Q: What does transition-state theory on r2SCAN+rVV10 give for the ligand transfer F* + SiCl4 → Cl* + SiFCl3, which hands Cl to a top Zr atom (originally bonded to 6 F) on β-ZrF₄ (-111) surface (1.80 nm² cell) (remark: this method missed its lab check on barriers)?
A: The log10 of the rate of crossing the barrier in s⁻¹ (from the gas at 1 Torr, per free site, 150 °C) is -5.5, the log10 of the rate of crossing the barrier in s⁻¹ (from the gas at 1 Torr, per free site, 250 °C) is -4.4, the log10 of the rate of crossing the barrier in s⁻¹ (from the gas at 1 Torr, per free site, 350 °C) is -3.6, the log10 of the rate constant of crossing the barrier in s⁻¹ (from the adsorbed state, 150 °C) is -0.3, the log10 of the rate constant of crossing the barrier in s⁻¹ (from the adsorbed state, 250 °C) is 1.9 and the log10 of the rate constant of crossing the barrier in s⁻¹ (from the adsorbed state, 350 °C) is 3.4.

Task: estimate the r2SCAN+rVV10 result for Br on S's site in free-standing monolayer 1T-ZrS2 (remark: depends on the cell's size; a lower bound, as the guest's own compounds aren't counted; not checked against measurements).
Answer: formation energy when neutral (Zr-rich, with Br from solid Br) -2.42 eV and formation energy when neutral (S-rich, with Br from solid Br) 0.18 eV

Task: estimate the r2SCAN-D4//PBE0-D3(BJ) result for the gas-phase reaction Zn(acac)2(NHMe2) → Zn(acac)2 + HNMe2 (acac: acetylacetonato) (remark: not checked against measurements).
Answer: bond dissociation enthalpy at 298 K 53.2 kJ/mol

Q: What does r2SCAN+rVV10 give for the reaction Ga-O + HF → Ga-F + H-O of one molecule with one Ga-O bond in amorphous phase of InGaZnO₄ (at one 1.92 Å bond picked as typical, with the attacked Ga bonded to 5 O, and the leaving O to 1 Ga, 2 Zn and 1 In at angles of 102°, 105° and 109° to the bond) (remark: a learned potential made the glass; other bonds change too; the molecule falls apart with no barrier; the attacked bond doesn't fully break; includes a lasting rearrangement of the glass)?
A: The zero-point correction to the reaction energy (from the free gas and the empty glass) is 0.10 eV.